DFT results

[RPBE//r²SCAN+rVV10] GaF3(01-12) plus one GaF3 unit, reaction Ga(HCOO)* + 2 F* → GaF2(HCOO)(g) at the added Ga atom (originally bonded to 6 F), lateral cell area of 2.01 nm² (remark: not checked against measurements; a state may be metastable): desorption energy of the etch product = 0.95 eV
[optB88-vdW//rev-vdW-DF2] reaction Al(Me-amd)(CH3)* → Al(Me-amd)* + CH3* on Al/Cu-terminated η2-CuAl(001) (axes b < c < a), Me-amd: N,N'-dimethylacetamidinate (remark: this method puts whole depositions too far uphill): reaction energy (each species adsorbed separately) = 0.71 eV
[rev-vdW-DF2] clean Al(111), ordered monolayer of the thiol C4H10S (R-SH → RS* + ½ H2, R = butyl), areal density 3.63 nm⁻², 1-molecule supercell (remark: this kind of calculation missed its lab check; such tilts were far too large): tilt of the tails from the surface normal = 53 degrees
[r²SCAN+rVV10] amorphous Si2N2O surface bearing 1.7 NH2 groups, 3.4 OH groups and 3.4 NH groups per square nanometer, etch step (*N)(*O)2Si(NH2) + HF(g) → (*O)2SiF(NH2) + *NH (HF breaking the Si-N back bond), Si site with initial bond lengths Si-O 1.63, 1.64 Å and Si-N 1.71, 1.72 Å, breaking the 1.72 Å bond, 1.18 nm² cell (remark: one patch of a glass that a learned potential made; one site of one small amorphous model; the surface is metastable, as it has a lower form): Si-F distance at the transition state (a bond that the reaction forms) = 2.10 Å, N-H distance at the transition state (a bond that the reaction forms) = 1.28 Å, F-H distance at the transition state (a bond that the reaction breaks) = 1.18 Å, Si-N distance at the transition state (a bond that the reaction breaks) = 1.83 Å, lower bound on the transition state's imaginary frequency = 858 cm-1